Crystal & Symmetry & System & Theory & Remark & Result \\
\hline
monoclinic Lu$_{4}$AlNbO$_{10}$ & No. 9 & (001) in-plane biaxial strain of +4.5% & MACE-MPA-0 (machine-learned potential) & - & E$_{strained}$ − E$_{unstrained}$ 28.67 meV per atom; mean in-plane normal stress in the tension-positive convention 5.730 GPa \\
ZrSnS$_{4}$ & - & two-dimensional structure, +0.5% in-plane biaxial strain & PET-OMat-S (machine-learned potential) & - & E$_{strained}$ − E$_{unstrained}$ 0.483 meV per atom; avg. in-plane σ$_{2D}$ (tension > 0) 0.386 N/m \\
tetragonal InAlBi$_{2}$ & No. 115 & (001)-plane biaxial strain: +2.4%, cell clamped out of plane & DFT-PBE & - & E$_{strained}$ − E$_{unstrained}$ 9.582 meV per atom; mean in-plane normal stress in the tension-positive convention 1.661 GPa \\
In4PAs3 & P-43m & +1.6% uniaxial strain along [111] & DFT-PBEsol & - & E$_{strained}$ − E$_{unstrained}$ 1.829 meV per atom; σ$_{uniaxial}$ (tensile > 0) 1.406 GPa \\
trigonal Ga$_{4}$SeS$_{3}$ & No. 156 & (0001)-plane biaxial strain: +1.5%, cell clamped out of plane & PBE+D3(BJ) & doubtful & E$_{strained}$ − E$_{unstrained}$ 3.532 meV per atom \\
rocksalt EuS & - & uniaxially strained by -0.8% along [111] & PET-OMat-S (machine-learned potential) & - & E$_{strained}$ − E$_{unstrained}$ 0.361 meV per atom; σ$_{uniaxial}$ (tensile > 0) -0.555 GPa \\
W & - & (001) in-plane biaxial strain of -4.5% & GFN1-xTB (tight binding) & - & E$_{strained}$ − E$_{unstrained}$ 92.13 meV per atom; mean in-plane normal stress in the tension-positive convention -18.21 GPa \\
Mo$_{2}$SSe$_{3}$ & - & two-dimensional structure, uniaxial strain ε$_{xx}$ = +1%, x ∥ shortest lattice vector & Stillinger-Weber (force field) & - & E$_{strained}$ − E$_{unstrained}$ 0.939 meV per atom; uniaxial membrane stress (negative in compression) 0.972 N/m \\
trigonal InAlPAs & No. 156 & (0001) in-plane biaxial strain of -0.8% & DFT-PBE & - & E$_{strained}$ − E$_{unstrained}$ 1.390 meV per atom; mean in-plane normal stress in the tension-positive convention -1.124 GPa \\
tetragonal Fe$_{3}$CoPtNi & No. 99 & (001) in-plane biaxial strain of -0.5% & SevenNet-l3i5 (machine-learned potential) & - & E$_{strained}$ − E$_{unstrained}$ 0.335 meV per atom; mean in-plane normal stress in the tension-positive convention -0.919 GPa \\
trigonal Hf$_{2}$Zr$_{2}$S$_{3}$Se$_{5}$ & No. 156 & (0001) in-plane biaxial strain of +3% & MACE-MPA-0+D3(BJ) (machine-learned potential) & - & E$_{strained}$ − E$_{unstrained}$ 17.21 meV per atom; mean in-plane normal stress in the tension-positive convention 3.723 GPa \\
rhombohedral Cd$_{2}$SeTe & No. 160 & (0001)-plane biaxial strain: +3%, cell clamped out of plane & DFT-PBEsol & - & E$_{strained}$ − E$_{unstrained}$ 15.96 meV per atom; mean in-plane normal stress in the tension-positive convention 2.755 GPa \\
GeSb$_{2}$SeTe$_{3}$ & - & two-dimensional structure, +4% in-plane biaxial strain & DFT-PBEsol & - & E$_{strained}$ − E$_{unstrained}$ 22.33 meV per atom; avg. in-plane σ$_{2D}$ (tension > 0) 3.938 N/m \\
trigonal Sn$_{4}$SiGe$_{3}$ & No. 156 & (0001) in-plane biaxial strain of +3% & GFN1-xTB (tight binding) & - & E$_{strained}$ − E$_{unstrained}$ 17.54 meV per atom; mean in-plane normal stress in the tension-positive convention 3.320 GPa \\
rhombohedral RuCoNi$_{2}$Si$_{8}$ & No. 160 & strained +1.5% in shear between [1$\bar{1}$00] and [0001] & SevenNet-0 (machine-learned potential) & - & E$_{strained}$ − E$_{unstrained}$ 0.160 meV per atom; tangential stress 0.258 GPa \\
trigonal Nb$_{4}$SSe$_{7}$ & No. 156 & (0001) in-plane biaxial strain of -2% & PBE+D3(BJ) & - & E$_{strained}$ − E$_{unstrained}$ 11.12 meV per atom; mean in-plane normal stress in the tension-positive convention -4.138 GPa \\
Co4GeSi3 & R3 & +0.75% shear strain between [0001] and [11-20] & DFT-PBEsol & - & E$_{strained}$ − E$_{unstrained}$ 0.221 meV per atom; tangential stress 0.863 GPa \\
orthorhombic Ge$_{3}$Si$_{3}$N$_{8}$ & No. 44 & (001) in-plane biaxial strain of +3% & DFT-r2SCAN & - & E$_{strained}$ − E$_{unstrained}$ 24.16 meV per atom; mean in-plane normal stress in the tension-positive convention 13.70 GPa \\
hexagonal TaMo$_{3}$S$_{8}$ & No. 187 & (0001) in-plane biaxial strain of +1.5% & PBE+D3(BJ) & - & E$_{strained}$ − E$_{unstrained}$ 5.817 meV per atom; mean in-plane normal stress in the tension-positive convention 3.810 GPa \\
tetragonal TaNbS$_{2}$F$_{4}$ & No. 123 & uniaxially strained by -1% along [100] & CHGNet 0.3.0 (machine-learned potential) & - & E$_{strained}$ − E$_{unstrained}$ 1.810 meV per atom; σ$_{uniaxial}$ (tensile > 0) -2.627 GPa \\
NbMo2N3 & P-6m2 & -1% biaxial strain in the (10-10) plane & PET-OMat-S (machine-learned potential) & - & E$_{strained}$ − E$_{unstrained}$ 4.031 meV per atom; mean in-plane normal stress in the tension-positive convention -6.378 GPa \\
trigonal HgZn$_{2}$SeTe$_{2}$ & No. 156 & (0001) in-plane biaxial strain of -1.2% & DFT-PBEsol & - & E$_{strained}$ − E$_{unstrained}$ 2.412 meV per atom; mean in-plane normal stress in the tension-positive convention -1.083 GPa \\
trigonal RuCoNiSi$_{6}$ & No. 156 & (0001) in-plane biaxial strain of +1% & PET-OMat-S (machine-learned potential) & - & E$_{strained}$ − E$_{unstrained}$ 1.350 meV per atom; mean in-plane normal stress in the tension-positive convention 1.656 GPa \\
hcp Ag & - & (11$\bar{2}$0)-plane biaxial strain: +1.5%, cell clamped out of plane & EAM (force field) & - & E$_{strained}$ − E$_{unstrained}$ 5.363 meV per atom; mean in-plane normal stress in the tension-positive convention 3.218 GPa \\
rhombohedral Mg$_{2}$SnGeO$_{6}$ & No. 146 & (11$\bar{2}$0) in-plane biaxial strain of +2% & MACE-MPA-0 (machine-learned potential) & - & E$_{strained}$ − E$_{unstrained}$ 8.224 meV per atom; mean in-plane normal stress in the tension-positive convention 5.956 GPa \\
rhombohedral Sn$_{3}$GeTe$_{4}$ & No. 160 & (10$\bar{1}$0)-plane biaxial strain: +2.4%, cell clamped out of plane & PET-OMat-S (machine-learned potential) & - & E$_{strained}$ − E$_{unstrained}$ 7.157 meV per atom; mean in-plane normal stress in the tension-positive convention 1.394 GPa \\
cubic AgIn$_{5}$S$_{8}$ & No. 216 & (001) in-plane biaxial strain of -1% & DFT-PBEsol & - & E$_{strained}$ − E$_{unstrained}$ 0.816 meV per atom; mean in-plane normal stress in the tension-positive convention -0.561 GPa \\
Co2Pt3PdNi2 & Pmm2 & -1% biaxial strain in the (100) plane & EAM (force field) & - & E$_{strained}$ − E$_{unstrained}$ 1.409 meV per atom; mean in-plane normal stress in the tension-positive convention -1.806 GPa \\
GeSb$_{2}$Se$_{4}$ & - & two-dimensional structure, -2% in-plane uniaxial strain perpendicular to the shortest lattice vector & DFT (LDA) & - & E$_{strained}$ − E$_{unstrained}$ 2.431 meV per atom; uniaxial membrane stress (negative in compression) -2.072 N/m \\
rhombohedral Mg$_{2}$TiGeO$_{6}$ & No. 146 & (0001)-plane biaxial strain: +1.6%, cell clamped out of plane & MACE-MPA-0 (machine-learned potential) & - & E$_{strained}$ − E$_{unstrained}$ 7.101 meV per atom; mean in-plane normal stress in the tension-positive convention 6.680 GPa \\
perovskite KTaO$_{3}$ & - & (111) in-plane biaxial strain of +0.8% & DFT-r2SCAN & - & E$_{strained}$ − E$_{unstrained}$ 1.756 meV per atom; mean in-plane normal stress in the tension-positive convention 3.017 GPa \\
rhombohedral La$_{2}$NiZnS$_{6}$ & No. 148 & (0001) in-plane biaxial strain of +2% & SevenNet-0 (machine-learned potential) & - & E$_{strained}$ − E$_{unstrained}$ 5.229 meV per atom; mean in-plane normal stress in the tension-positive convention 2.124 GPa \\